First-principles data

Compound	System	Method	Remark	Gibbs free energy of reaction at 400 °C and 1 bar partial pressure of each gas [eV]
the reaction Ru(Me-amd)2(CO)2(g) + 4 NH3(g) → Ru(s) + 8 HCN(g) + 2 CO(g) + 11 H2(g)	Me-amd: N,N'-dimethylacetamidinate	rev-vdW-DF2	this method missed its lab check, putting depositions too far uphill	0.35